First-principles data

Crystal & Case & Theory & Remark & Initial-state In 1s binding-energy shift (relative to its element's mean in the defect-free film) [eV] & Initial-state In 1s binding-energy shift (relative to the same atom without the defect) [eV] \\
\hline
a-InGaZnO4 obtained at a quenching rate of 270 K ps⁻¹ & In atom (bonded to 6 O; 3.85 Å from the defect) at an O vacancy holding one H (charge +1; as H on metal; the missing O was bonded to 1 In and 3 Zn; nearest metals Zn at 1.9 Å, Zn at 2.3 Å, In at 2.6 Å, Zn at 2.9 Å and Ga at 3.2 Å) & r²SCAN & not checked against measurements; a learned potential made the glass; includes a lasting rearrangement of the glass; without the cell's charged background, about 0.2 eV higher per unit of positive charge; with the core hole its sign may differ & 0.23 & 0.31 \\